Calculated properties

Calculations on InNi2IrB (P4/mmm, no. 123) with DFT (r2SCAN) yield a density of states within about 0.4 eV of the Fermi level of 0.447 states/eV per atom.
With r2SCAN-L, we obtain for BeHg3SeTe3 (Pmm2, no. 25) (remark: doubtful: the gap is so narrow that the bands may be crossed or inverted) a calculated smallest direct gap of 0.024 eV.